Q: What does ωB97X-D3(BJ) give for the transition state of the gas-phase reaction Mo(CO)5 + SiH(OSiH3)3 → MoH(Si(OSiH3)3)(CO)5 (singlet path; second reactant: a molecular model of a hydride; surface modeled: silica)?
A: The imag. freq. (abs. value) is 31 cm-1 and the Σq_Hirshfeld (atoms of reactant 1) is 0.06 e.

Q: What does ωB97X-D3(BJ) give for the transition state of the gas-phase oxidative addition Ir(Me-amd)(CO) + CH4 → IrH(Me-amd)(CH3)(CO) (singlet path, step 2 of 2; Me-amd: N,N'-dimethylacetamidinate)?
A: The imag. freq. (abs. value) is 625 cm-1 and the Σq_Hirshfeld (atoms of reactant 1) is -0.04 e.

Task: estimate the ωB97X-D3(BJ) result for the transition state of the gas-phase protolysis Al(CH3CH(CH3)O)(CH3)2 + N2H4 → Al(CH3CH(CH3)O)(NH2NH)(CH3) + CH4 (on the singlet surface).
Answer: imag. freq. (abs. value) 1478 cm-1, d(Al–H) of the additional bond between the reactants 1.79 Å, Mayer bond order (MBO) of the additional Al–H bond linking the reactants 0.18 and Σq_Hirshfeld (atoms of reactant 1) -0.01 e

Task: estimate the B3LYP-D4/C-PCM result for the fourth transition state in the aqueous cleavage of the Si-O bond of Si(OH)3-OGa(OH)2(H2O) (a cluster model of a silicate of Ga) by HF with H3O⁺ (3 further explicit waters, etchant at 1 mol/L, its parts already together, associative path; at this point: H transfer).
Answer: unsigned wavenumber of the imaginary mode 613 cm-1

Task: estimate the ωB97X-D3(BJ) result for the transition state of the gas-phase reaction Mo(MeCp)(CO)(NO) + SiF(OH)(OSiH3)2 → MoH(OSiF(OSiH3)2)(MeCp)(CO)(NO) (singlet path; second reactant: a molecular model of a silanol beside a fluoride; surface modeled: silica).
Answer: imag. freq. (abs. value) 1340 cm-1, d(C–H) of the additional bond between the reactants 1.75 Å, Mayer bond order (MBO) of the additional C–H bond linking the reactants 0.20 and Σq_Hirshfeld (atoms of reactant 1) 0.23 e

Task: estimate the ωB97X-D3(BJ) result for the transition state for gas-phase ligand exchange between GeCl4 and SiF4 to give GeCl3F and SiClF3 (on the singlet surface).
Answer: imag. freq. (abs. value) 102 cm-1 and Σq_Hirshfeld (atoms of reactant 1) 0.18 e

Q: What does ωB97X-D3(BJ) give for the transition state of the gas-phase abstraction Ni(dmap)2 + CH3 → Ni(CH3N(CH3)CH2CH(CH2)O)(dmap) + CH4 (doublet path; dmap: 1-dimethylamino-2-propoxide)?
A: The imag. freq. (abs. value) is 1790 cm-1, the Σq_Hirshfeld (atoms of reactant 1) is 0.04 e and the net spin population (α − β) on the first reactant moiety is 0.51.

Q: What does ωB97X-D3(BJ) give for the transition state of the gas-phase protolysis CrO2Cl2 + (CH3)2NNH2 → CrO2(CH3N(CH3)NH)Cl + HCl (on the singlet surface)?
A: The imag. freq. (abs. value) is 142 cm-1 and the Σq_Hirshfeld (atoms of reactant 1) is -0.43 e.

Task: estimate the ωB97X-D3(BJ) result for the gas-phase oxidative-addition TS for RhH(CO)3 + SiHCl3 → RhH2(SiCl3)(CO)3 (on the singlet surface).
Answer: imag. freq. (abs. value) 18 cm-1 and Σq_Hirshfeld (atoms of reactant 1) 0.01 e

Task: estimate the B3LYP-D4/C-PCM result for the first transition state in the aqueous cleavage of the Mo-O bond of MoO2(OH)-OMoO2OH (a cluster model of MoO3) by H2SO4 (3 further explicit waters, etchant at 1 mol/L, its parts already together, a path on which the metal first binds the new group; at this point: Mo-O forms).
Answer: unsigned wavenumber of the imaginary mode 52 cm-1

Task: estimate the ωB97X-D3(BJ) result for the transition state of the gas-phase protolysis Rh(C2H4)2Cp + HBr → Rh(C2H4)2Br + CpH (on the singlet surface).
Answer: imag. freq. (abs. value) 310 cm-1 and Σq_Hirshfeld (atoms of reactant 1) 0.52 e

Q: What does ωB97X-D3(BJ) give for the transition state for gas-phase ligand exchange between Co(CH2CHCH2)(CO)3 and TiCl4 to give CoCl(CO)3 and Ti(CH2CHCH2)Cl3 (S = 0 pathway, step 1 of 2)?
A: The imag. freq. (abs. value) is 53 cm-1 and the Σq_Hirshfeld (atoms of reactant 1) is -0.03 e.